Computed values

Calculations on ordered PbAgBiSe₁.₅S₁.₅ (Pm) with rev-vdW-DF2 yield a reciprocal of the direction-averaged inverse hole effective mass of 0.368 mₑ.

With HSE06+D3, we obtain for Te₂Se (P6₃mc) (+3% uniaxial deformation along [0001]) (remark: doubtful) a reciprocal of the direction-averaged inverse hole effective mass of 0.463 mₑ.

Calculations on KNbO3 (P4mm) (+1.8% shear strain between [110] and [001]) with WC (remark: doubtful) yield a reciprocal of the direction-averaged inverse hole effective mass of 1.505 mₑ.

Calculations on SnFBr (P21/m) with r²SCAN+rVV10 yield a reciprocal of the direction-averaged inverse hole effective mass of 1.506 mₑ.

With rev-vdW-DF2, we obtain for ZrSn₂PtS₈ (P3m1) (+3% strain along the [1-100] axis, no transverse cell relaxation) a reciprocal of the direction-averaged inverse hole effective mass of 1.994 mₑ, an E(ε) − E(0) of 7.958 meV/atom and an applied uniaxial stress (σ > 0 for tension) of 3.952 GPa.

Calculations on Cs2KYBr6 (Fm-3m) (+3.6% biaxial strain in the (001) plane) with DFT-HSE06 (remark: doubtful) yield a reciprocal of the direction-averaged inverse hole effective mass of 2.080 mₑ.

With DFT-PBEsol, we obtain for ordered Cd₀.₂₅Zn₀.₇₅Se₀.₅Te₀.₅ (Pmm2) a reciprocal of the direction-averaged inverse hole effective mass of 0.174 mₑ, a G_H of 21.96 GPa, a VRH Young's modulus of 58.04 GPa, a polycrystalline Poisson's ratio ν (Hill average) of 0.321 and a speed of sound (longitudinal, polycrystalline) of 3.842 km s⁻¹.

With LAK, we obtain for Sn₃O₄ (P2₁/c) (+1.5% strain along the [001] axis, no transverse cell relaxation) a reciprocal of the direction-averaged inverse hole effective mass of 2.261 mₑ.

Calculations on Sn₂Cd₃S₃Se₂ (Imm2) with DFT-r2SCAN yield a reciprocal of the direction-averaged inverse hole effective mass of 2.900 mₑ.

Calculations on LuScC₃N₆ (Cm) with TASK (remark: doubtful) yield a reciprocal of the direction-averaged inverse hole effective mass of 1.478 mₑ.

With PBEsol+D3(BJ), we obtain for InPS (C2/m) a reciprocal of the direction-averaged inverse hole effective mass of 0.943 mₑ.

Calculations on XeCl₄ (I4/m) (under 4 GPa) with r²SCAN+D3(BJ) yield a reciprocal of the direction-averaged inverse hole effective mass of 1.238 mₑ, a single-crystal elastic constant C11 of 54.55 GPa, a single-crystal elastic constant C12 of 14.62 GPa, a single-crystal elastic constant C13 of 6.86 GPa and a single-crystal elastic constant C33 of 55.35 GPa.

Calculations on AlO (Imm2) (-1% biaxial strain in the (010) plane) with TASK yield a reciprocal of the direction-averaged inverse hole effective mass of 1.143 mₑ.

With LAK, we obtain for Pb2BO3Br (P321) a reciprocal of the direction-averaged inverse hole effective mass of 1.127 mₑ.

Calculations on C₂N₂Te₂ (P2₁2₁2₁) (under 4 GPa) with rev-vdW-DF2 (remark: doubtful: two programs disagree under rev-vdW-DF2) yield a reciprocal of the direction-averaged inverse hole effective mass of 1.984 mₑ.

With vdW-DF3-opt1, we obtain for fcc Ar (under 4.5 GPa) (remark: doubtful) a reciprocal of the direction-averaged inverse hole effective mass of 1.422 mₑ.